a-InGaZnO$_4$ (low density, 5.24 g/cc), In atom (bonded to 4 O; 3.59 Å from the defect) at an O vacancy holding one H (charge -1; as H on metal; the missing O was bonded to 2 In, 1 Ga and 1 Zn; nearest metals Zn at 1.8 Å, Ga at 1.9 Å, In at 2.0 Å, In at 2.6 Å and In at 3.8 Å) | HSE06 on r²SCAN geometries (remark: such values missed their lab check, which had only other elements; a learned potential made the glass; it may ionize in a larger cell; metals trap two of the electrons, and in HSE06 such forms are almost never as stable as charge +1) | quadrupole coupling C_Q of ¹¹⁵In: 293 MHz